Calculated properties

With r2SCAN meta-GGA, we obtain for the Cu1 Na2 Sb1 Se4 (001) surface [I-4] a surface energy of 0.30 J/m².
Calculations on the (10-17) surface of MgZrSb2 [R-3m] with r2SCAN+rVV10 yield a surface energy of 0.73 J/m².
With r2SCAN meta-GGA, we obtain for the (110) surface of Mg9Be [Pmmn] a surface energy of 0.71 J/m².
With r2SCAN meta-GGA, we obtain for the Ba12 F19 H5 (112) surface [P-42m] a surface energy of 0.39 J/m².
Calculations on the Al1 Nb4 (013) surface [Fmmm] with r2SCAN meta-GGA yield a surface energy of 2.33 J/m².
Calculations on the As1 H4 Si2 (02-21) surface [R-3] with r2SCAN meta-GGA yield a surface energy of 0.17 J/m².
With r2SCAN meta-GGA, we obtain for the Bi5 O36 Pb1 Pt1 Sc5 Sr12 (001) surface [P1] a surface energy of 1.15 J/m².
With r2SCAN meta-GGA, we obtain for the Hf16 O48 Os1 Zn15 (101) surface [P1] (remark: may be polar) a surface energy of 1.62 J/m².
Calculations on the C2 La1 V1 (001) surface [Pnma] with r2SCAN meta-GGA yield a surface energy of 1.07 J/m².
Calculations on the (100) surface of MnAl7Nb8O31F [Cm] with r2SCAN meta-GGA (remark: may be polar) yield a surface energy of 0.91 J/m².
With r2SCAN meta-GGA, we obtain for the Au6 Ca3 Cu1 Ge4 (010) surface [Imm2] a surface energy of 0.88 J/m².
Calculations on the Al1 Ga1 Mo1 (010) surface [Cmcm] with r2SCAN meta-GGA yield a surface energy of 1.90 J/m².
Calculations on the Ag1 Al3 (11-20) surface [P63/mmc] with r2SCAN+rVV10 yield a surface energy of 0.70 J/m².
Calculations on the Au1 N3 W2 (0001) surface [P-6m2] with r2SCAN meta-GGA yield a surface energy of 1.52 J/m².
Calculations on the Ba2 Pt3 (010) surface [Cmce] with r2SCAN+rVV10 yield a surface energy of 0.78 J/m².
Calculations on the ordered Mg0.2Zn0.8S (10-11) surface [P3m1] with r2SCAN meta-GGA (remark: may be polar) yield a surface energy of 0.63 J/m².
Calculations on the Ba1 O2 (110) surface [Pa-3] with r2SCAN+rVV10 yield a surface energy of 0.33 J/m².
Calculations on the (10-17) surface of MgVO2 [R-3m] with r2SCAN+U+rVV10 (remark: may be polar) yield a surface energy of 1.99 J/m².
Calculations on the Ge4 W1 Zr1 (10-12) surface [P6422] with r2SCAN meta-GGA yield a surface energy of 1.19 J/m².
Calculations on the Ca4 Sc1 Sn3 (100) surface [I4/mcm] with r2SCAN meta-GGA yield a surface energy of 0.91 J/m².
Calculations on the Ca3 Ge1 Te4 (11-23) surface [R3m] with r2SCAN+rVV10 (remark: may be polar) yield a surface energy of 0.61 J/m².
Calculations on the CsCl-type HfRu (100) surface with r2SCAN meta-GGA yield a surface energy of 2.70 J/m².
Calculations on the La2 Na1 O6 Sb1 (011) surface [P21/c] with r2SCAN+U yield a surface energy of 1.03 J/m².
Calculations on the LiNbO3-type ZnGeO3 (11-26) surface with r2SCAN meta-GGA (remark: may be polar) yield a surface energy of 1.32 J/m².